Calculated properties

InRuO4(0 0 1) slab (P2/c), 5.2 Å film; HSEsol (remark: not the ground state; doubtful: it includes the strain energy of another functional's geometry); surface energy per unit area 1.41 J/m2
AcLi2NaP2 (P-3m1); r2SCAN meta-GGA; formation energy -1.07 eV per atom
Ta6GeSe11 (P31m), middle pair; MACE-MPA-0 (machine-learned potential) (remark: doubtful: it includes the strain energy of another functional's geometry); defect–defect interaction energy (negative if attractive) -1.250 eV
PtLa2Si (P2_1/m); DFT (PBEsol); formation energy -0.90 eV per atom